| compound | space group | system | functional | remark | result |
|---|---|---|---|---|---|
| alpha-silicon nitride | - | interstitial Ti, with the pure elements as reservoirs | rev-vdW-DF2 with HSE06 band edges | a lower state may be missing; not checked against measurements | ΔHf (EF = E_VBM + Eg/2) 2.50 eV; thermodynamically stable charge state at EF = E_VBM + Eg/2 2 e |
| cubic nickel monoaluminide (NiAl) | Pm-3m, #221 | in shear on (110) along [1-11], other stresses relaxed | r2SCAN meta-GGA | - | separation of the neighboring nickel atoms pulled apart most when sheared to 0% strain 2.860 Å; separation of the neighboring nickel atoms pulled apart most when sheared to 1.4% strain 2.882 Å; separation of the neighboring nickel atoms pulled apart most when sheared to 3.5% strain 2.919 Å; separation of the neighboring nickel atoms pulled apart most when sheared to 7% strain 2.985 Å; separation of the neighboring nickel atoms pulled apart most when sheared to 10.5% strain 3.055 Å; separation of the neighboring nickel atoms pulled apart most when sheared to 14% strain 3.129 Å |
| ion-pair process e⁻ + ZrCl4(OH2) → [ZrCl4]⁻ + [H2O]⁺ + e⁻ (gas phase) | - | - | r²SCAN-D4//ωB97X-D3(BJ) | not checked against measurements | 0 K thermochemical limit for the reaction 11.45 eV |
| Ni segregated at the Σ5 (210)[001] symmetric tilt grain boundary in fcc Rh | - | substituting for Rh 3.6 Å from the boundary plane, one solute atom per 0.81 nm² | r2SCAN meta-GGA | this method missed its lab check | solute binding energy relative to a substitutional site in bulk Rh, negative if bound -0.09 eV |
| gaseous CoCp(CO) | - | name: carbonyl(cyclopentadienyl)cobalt | ωB97M-V//ωB97X-D3(BJ) | spin-contaminated; an electronic state is unsure | energy change of the anion on relaxation from the neutral geometry -0.40 eV |
| CHCHCHCCH* + O* -> CHCCHCHC* + OH* on Ru (10-11) | - | - | rev-vdW-DF2 | not checked against measurements | ΔE_rxn (species adsorbed separately) 0.19 eV |
| OH-terminated m-ZrO2(-111) (4.5 bridging OH nm⁻²) | - | C atom (in CHO2; bonded to H and 2 O) of reacted HCOOH (split into CHO2 (on Zr) and H (on O)), coverage 0.75 per nm² | r²SCAN on r²SCAN+rVV10 geometries | other products may be lower | Bader charge on C in the ground state 1.68 e |
| gaseous SeMe(vinyl) | - | - | PBE0-D3(BJ) | - | molecular dipole 1.03 D; highest occupied molecular orbital eigenvalue, ε_HOMO -6.05 eV; theoretical HOMO-LUMO separation 5.77 eV; E_ZPVE 209.9 kJ mol⁻¹; entropy at 298 K and standard pressure 318 J/(mol K); wavenumber of the strongest IR-active mode in the harmonic approximation 1656 cm-1 |
| Mo in place of Nb at the 180° domain wall on (11-20) in R3c LiNbO3 | - | the Y wall, charge +1, defect at (0, 0, 0) of the non-polar parent's rhombohedral cell, one defect per 82 Å² of wall | LDA on r²SCAN+rVV10 geometries | not checked against measurements; uncorrected for its images' field, which can attract the wall | binding energy of the defect to the domain wall, positive for attraction -0.025 eV; magnitude of ΔE between the domains on either side of the wall 0.002 eV |
| amorphous phase of In-Ga-Zn-O with 1:2:1 cation stoichiometry | - | O atom (bonded to 1 In and 2 Ga; 2.68 Å from the defect) at an O vacancy holding two H (charge 0; as two H on metals; the missing O was bonded to 1 In, 2 Ga and 1 Zn; nearest metals Zn at 1.9 Å, Ga at 2.0 Å, In at 2.2 Å, Ga at 3.0 Å and Ga at 3.2 Å) | r2SCAN meta-GGA | such values missed their lab check; a learned potential made the glass; includes a lasting rearrangement of the glass | ¹⁷O quadrupolar coupling constant C_Q 5.43 MHz; EFG asymmetry parameter η 0.68 |
| the gas-phase dissociation Al(CH2Ph)Cl2⁺ → Al(CH2Ph)Cl + Cl⁺ | - | - | ωB97M-V//ωB97X-D3(BJ) | not checked against measurements | dissociation energy (T = 0 K) 9.88 eV |
| In-Zn-O in the amorphous phase (In:Zn at. ratio 1:1) | - | In atom (neighbours O at 2.01, 2.08, 2.27 and 2.28 Å; H at 1.87 Å; nearest metal Zn at 2.99 Å; 1.87 Å from the defect) at an O vacancy holding one H (charge +1; as H on metal; the missing O was bonded to 4 In; nearest metals In at 2.1 Å, In at 2.2 Å, In at 2.2 Å, In at 2.4 Å and Zn at 3.5 Å) | r2SCAN meta-GGA | such values missed their lab check, which had only other elements; a learned potential made the glass; the sign means little, as η is near 1 | ¹¹⁵In NMR quadrupolar coupling parameter C_Q -239 MHz; EFG asymmetry parameter η 0.92 |
| bcc Mo(110) / Al-terminated θ-CuAl2(110) junction | - | listed from the bottom up, matched at 11:4 surface cells, strained by up to 2.6%, each crystal's close-packed rows turned from the last one's by 13° | LAK + Landauer transport | the same calculation in r2SCAN missed its lab check on sharp joins of pure metals; an idealized interface; may not be converged; a lower structure may exist | Sharvin-corrected specific resistance 2.31 fΩ m²; R̄ (incident from bottom Mo) 72.6 %; R̄ for electrons incident from the upper CuAl2 65.2 %; area-normalised Landauer conductance, G/A 0.2981 ×10¹⁵ S/m² |
| α-quartz silica | - | C substituting for O, charge 0, C1 symmetry, atom: the defect's C, with 2 Si as neighbours | HSE06 at r²SCAN's lattice | - | largest wavenumber from the one-atom partial Hessian (rest of the lattice frozen) 1014 cm-1 |
| Al2O3 on Si(001) | - | mean line of the regular Al atoms inside the amorphous Al2O3 in a stack | r²SCAN ΔSCF on HSE06 geometries | one small model of the interface | EB(Al 2p) relative to the Si VBM, calibrated with one experimental line 75.07 eV |
| Zr5Pb3 | P63/mcm | r2SCAN structure | DFT (PBEsol) | - | Fermi velocity averaged over the Fermi surface 3.18 ×10⁵ m/s |
| hydrogen-passivated Si0.5Ge0.5(100)-2×1 surface with a single H bonded to every dimer atom | - | etch step (*Ge)2(*GeH)Si(OH) + H2O(g) → (*Ge)2Si(OH)2 + *GeH2 (H2O breaking the Si-Ge dimer bond), at the Si that starts bonded to O at 1.66, Ge at 2.39, Ge at 2.39 and Ge at 2.46 Å, whose 2.46 Å bond breaks, 1.22 nm² cell | r²SCAN+rVV10 | one random arrangement of the alloy | d(Si–O) of the new bond in the product 1.64 Å; d(Ge–H) of the new bond in the product 1.52 Å |
| loss of one H atom from adsorbed CH3CH2CHC to the Al/Rh-terminated RhAl(110) surface, leaving CH3CHCHC* and H* | - | - | harmonic transition-state theory on RPBE//rev-vdW-DF2 | - | log10 k_fwd (s⁻¹) at 200 °C 3.5; log10 k_fwd (s⁻¹) at 300 °C 5.0; log10 k_fwd (s⁻¹) at 400 °C 6.2; log10 of the site-normalized backward rate constant in s⁻¹ at unit coverages, 300 °C 8.8 |
| amorphous InGaZnO4 | - | Ga atom (bonded to 4 O; 2.62 Å from the defect) at interstitial H (charge -1; as a hydroxyl; nearest metals Zn at 2.4 Å, Ga at 2.6 Å, In at 2.6 Å, In at 2.9 Å and Zn at 3.2 Å) | HSE06 on r²SCAN geometries | such values missed their lab check; a learned potential made the glass; it may ionize in a larger cell; metals trap two of the electrons, and in HSE06 such forms are almost never as stable as charge +1; includes a lasting rearrangement of the glass | ⁷¹Ga NMR quadrupolar coupling parameter C_Q -16.8 MHz |
| gaseous MoCpH(CO)2⁺ | - | doublet, cation of: dicarbonyl(cyclopentadienyl)hydridomolybdenum | ωB97M-V//ωB97X-D3(BJ) | - | electronic energy of the quartet relative to the doublet 0.29 eV |
| initially bare GaN(10-10) after substitution of 2.0 N per nm², each by 3 Cl | - | 0.99 nm² cell | r²SCAN+rVV10 | from a provisional projection | back-bond strength as mean ICOHP before modification, Ga–N bonds that stay intact at surface Ga bonding to 1 added Cl -6.12 eV; final-state average ICOHP of the unbroken back bonds to N of surface Ga atoms having 1 added Cl neighbors -5.57 eV |
| HCO(a) → CO(a) + H(a) on the Co(0001) facet | - | - | rev-vdW-DF2 | this method missed its lab check; the saddle is mainly another motion than the bond's breaking | activation energy from the adsorbed reactant 0.18 eV |
| oxygen vacancy (V_O) in amorphous indium gallium zinc oxide with In:Ga:Zn = 4:1:1 | - | 174-atom sample no. 5 | HISS + transition-state theory with r²SCAN prefactors | a learned potential made the glass; not checked against measurements; a lower path may be missing | effective activation energy of defect diffusion, charge state +2, 100 to 400 °C 1.72 eV; log10 of the Arrhenius prefactor of the diffusivity in cm²/s for charge +2 between 100 and 400 °C -0.7 |
| gas-phase dissociative ionization e⁻ + Mo(OMe) → Mo + OCH3⁺ (rearranged) + 2 e⁻ | - | - | PBE0-D3(BJ)//ωB97X-D3(BJ) | not checked against measurements | 0 K thermochemical limit for the reaction 10.24 eV |